First-principles data

Task: estimate the r²SCAN result for a free-standing 2D crystal of Ga1 Se1 (two layers, turned 180°, Se over Se).
Answer: valence band maximum below the vacuum level 5.87 eV

Q: What does LDA give for Br1 Cl1 Li6 O2 (space group No. 123) (1 + 1 superlattice)?
A: The K_0 is 59 GPa.

Q: What does r²SCAN+D3(BJ) give for a sheet of IrO2 (two layers, parallel, O over O)?
A: The computed electronic band gap is 0.00 eV.

Task: estimate the GGA-PBEsol result for Hf1 O8 Sn2 Zr1 (space group No. 21).
Answer: conduction-band effective mass 0.46 m₀

Q: What does AM05 give for Br2 Cl1 Cs1 Sn1 (space group No. 47)?
A: The average volume per atom is 36.9 Å³ per atom.

Q: What does PBE+D3(BJ) give for a free-standing 2D crystal of Cd1 F2?
A: The electron affinity is 5.01 eV.

Task: estimate the GGA-PBE result for Co1 Fe2 Ni2 Pd2 Pt1 (space group No. 47) (1 + 1 superlattice).
Answer: density of states within about 0.4 eV of the Fermi energy 0.888 states/eV per atom, spin polarisation near the Fermi level -56.56 % and largest local spin magnetic moment μ_spin 3.104 Bohr magnetons

Task: estimate the LDA result for Ba1 O6 Sn1 Sr1 Ti1 (space group No. 99) (1 + 1 superlattice) (remark: doubtful).
Answer: directionally averaged hole effective mass (harmonic mean) 1.095 m₀

Q: What does Stillinger-Weber (force field) give for Cd3 S2 Te2 Zn1 (space group No. 6)?
A: The Debye temperature from elastic constants is 255.7 K.

Task: estimate the r²SCAN+rVV10 result for a sheet of MoS2 (two layers, parallel, S over a hollow) (remark: doubtful).
Answer: electron affinity 4.24 eV

Task: estimate the GGA-PBE result for Na2TaNbO6 (space group R3) (remark: doubtful).
Answer: directionally averaged hole effective mass (harmonic mean) 3.410 m₀

Task: estimate the LDA result for Cd1 O2 Zn1 (space group No. 115).
Answer: crystal density 6.497 g/cm³, average distance from each atom to its closest neighbor 2.011 Å, unit-cell edge length a 3.321 Å, unit cell dimension c 4.863 Å and average distance from Cd to its 4 nearest neighbors 2.166 Å